Task: estimate the r2SCAN result for tetragonal Fe2NiZnP (P4/mmm, no. 123) (remark: not the ground state).
Answer: net magnetic moment 1.02 μB per atom

Q: What does PBEsol give for rhombohedral MgBeMn2Te4 (R3m, no. 160) (remark: not the ground state)?
A: The net magnetic moment is 1.23 μB per atom.

Q: What does r2SCAN give for tetragonal Mn6GaGe (P4/mmm, no. 123) ((100) in-plane biaxial strain of +2%)?
A: The net magnetic moment is 0.49 μB per atom.

Task: estimate the PBEsol result for Co2VSi2 (I4/mmm) (on the lattice of Co2ZrSi2).
Answer: net magnetic moment 0.18 μB per atom